Simulation summary

compound	space group	theory	result
YPdAuAg intermetallic	I4̄m2	DFT-PBEsol	E_f -0.62 eV per atom
cubic ReO₃	-	HISS	density of states N(E) averaged over approximately EF ± 0.4 eV 0.192 states/eV per atom